Simulation summary

PBEsol run on Ag2SiS3 (P2_1/c, #14) finished: absolute ratio of negative- to positive-Grüneisen mode contributions to thermal expansion at 300 K (PBEsol) = 0.00 %, minimum principal thermal expansion coefficient at 300 K (PBEsol) = -9.6 ppm/°C, largest eigenvalue of the PBEsol thermal expansion tensor α_ij at 300 K = 40.8 ppm/°C